We ran GGA-PBEsol on monoclinic Sb₃GaP₄ [Cm, no. 8] and found that its frequency of the lowest Γ-point optical mode (negative values denote imaginary frequencies) is 64.24 cm^-1. We ran LDA on orthorhombic LiCaAlP₂ [Pmmm, no. 47] and found that its frequency of the lowest Γ-point optical mode (negative values denote imaginary frequencies) is 60.62 cm^-1. When a two-dimensional (2D) nanosheet of CaPb₃I₈ is calculated with GGA-PBE, the frequency of the lowest Γ-point optical mode (negative values denote imaginary frequencies) is 23.57 cm^-1. We ran PET-OMat-S (machine-learned potential) on rhombohedral Y₃Ag₄ [R-3, no. 148] and found that its frequency of the lowest Γ-point optical mode (negative values denote imaginary frequencies) is 36.12 cm^-1. When tetragonal La₃Sc₃Tl₂C₂ [P-4m2, no. 115] is calculated with PET-OMat-S (machine-learned potential), the frequency of the lowest Γ-point optical mode (negative values denote imaginary frequencies) is -231.2 cm^-1. When monoclinic AlGa₃O₆ [Cm, no. 8] is calculated with MACE-MPA-0 (machine-learned potential), the frequency of the lowest Γ-point optical mode (negative values denote imaginary frequencies) is 109.9 cm^-1. We ran GGA-PBE on HfSi2Ge3 [Cm] and found that its frequency of the lowest Γ-point optical mode (negative values denote imaginary frequencies) is -82.66 cm^-1. When monoclinic Bi₂Sb₂Se₃Te₃ [Cm, no. 8] (at a pressure of 1.5 GPa) is calculated with PET-MAD-S 1.6+D3(BJ) (machine-learned potential), the frequency of the lowest Γ-point optical mode (negative values denote imaginary frequencies) is 34.88 cm^-1. We ran GFN1-xTB (tight binding) on rhombohedral Sn₂GeSi [R3m, no. 160] and found that its frequency of the lowest Γ-point optical mode (negative values denote imaginary frequencies) is 36.66 cm^-1. We ran PET-MAD-S 1.6 (machine-learned potential) on zincblende ZnS [F-43m, no. 216] (uniaxial strain ε = +2% along [111]) and found that its frequency of the lowest Γ-point optical mode (negative values denote imaginary frequencies) is 268.0 cm^-1. We ran PET-OMAD-S (machine-learned potential) on orthorhombic Ag₄GeSiSb₄ [Amm2, no. 38] and found that its frequency of the lowest Γ-point optical mode (negative values denote imaginary frequencies) is -41.65 cm^-1. When 2H-WSe₂ ((0001) in-plane biaxial strain of -2.25%) is calculated with PBE+D3(BJ), the frequency of the lowest Γ-point optical mode (negative values denote imaginary frequencies) is 28.19 cm^-1. When KGdCr2O6 [P4/mmm] is calculated with PET-OMat-S (machine-learned potential), the frequency of the lowest Γ-point optical mode (negative values denote imaginary frequencies) is -55.49 cm^-1. We ran GGA-PBE on cubic Ba₂ZnSeO₆ [Fm-3m, no. 225] (constrained to the Ba₂ZnTeO₆ lattice) and found that its frequency of the lowest Γ-point optical mode (negative values denote imaginary frequencies) is 24.23 cm^-1. We ran PBE+D3(BJ)-ATM on rock-salt TiN [Fm-3m] (+1.5% biaxial strain in the (001) plane, other dimensions held) and found that its frequency of the lowest Γ-point optical mode (negative values denote imaginary frequencies) is 483.4 cm^-1. When rocksalt TiC ((001) in-plane biaxial strain of +0.75%) is calculated with MEAM (force field), the frequency of the lowest Γ-point optical mode (negative values denote imaginary frequencies) is 686.9 cm^-1.